Calculations on F on the O site (FO) in theta-Al₂O₃ (charge 0, spin 1/2, on the O site with 3 Al at a mean 1.79 Å, about Cs symmetry, nucleus: O with 3 Al at 1.75 to 1.87 Å, 1.75 Å from the atom with the most spin, mean of 2 alike) with r²SCAN on HSE06 geometries (remark: this charge is never the stable one) yield a ¹⁷O quadrupole coupling constant of 2.54 MHz and a ∫(ρ↑ − ρ↓) dV over the atom's Voronoi cell of 0.051 electrons.
Calculations on Mo on the Hf site (MoHf) in baddeleyite-type HfO₂ (charge -2, spin 1, about C1 symmetry, nucleus: O with 3 Hf at 2.11 to 2.19 Å and 1 Mo at 2.36 Å, 2.36 Å from the atom with the most spin) with r²SCAN on HSE06 geometries (remark: this charge is never the stable one) yield a ¹⁷O quadrupole coupling constant of -0.91 MHz and a ∫(ρ↑ − ρ↓) dV over the atom's Voronoi cell of 0.044 electrons.
Calculations on a Fe interstitial (Feᵢ) in α-quartz SiO₂ in P3₂21 (charge +2, spin 2, about C1 symmetry, nucleus: O with 2 Si at 1.66 to 1.67 Å and 1 Fe at 2.25 Å, 2.25 Å from the atom with the most spin) with hybrid DFT (HSE06) (remark: the sign means little, as η is near 1) yield a ¹⁷O quadrupole coupling constant of -4.63 MHz and a quadrupole asymmetry parameter of 0.94.
Calculations on Sn on the In site adjacent to antisite Zn on the Ga sublattice (SnIn–ZnGa) in InGaZnO₄ in P2/m (Ga and Zn ordered in rows, charge +1, spin 1/2, on the In site with 6 O at a mean 2.19 Å, about Cs symmetry, nucleus: O with 1 Zn at 2.00 Å and 3 In at 2.16 to 2.17 Å, 2.89 Å from the atom with the most spin, mean of 2 alike) with PBEsol on HSE06 geometries (remark: not a gapped ground state in this method; the sign means little, as η is near 1) yield a ¹⁷O quadrupole coupling constant of 0.56 MHz.
With DD-PBE0 on HSE06 geometries, we obtain for an O self-interstitial (Oᵢ) in monoclinic ZrO₂ in P2₁/c (charge -1, spin 1/2, about C1 symmetry, nucleus: O with 3 Zr at 2.05 to 2.16 Å, 2.52 Å from the atom with the most spin) (remark: this charge is never the stable one; the sign means little, as η is near 1) a ¹⁷O quadrupole coupling constant of 0.86 MHz.